At the DFT-PBEsol level, Cr3 Ga1 P1 (No. 113) shows a heat of formation of 0.10 eV/atom.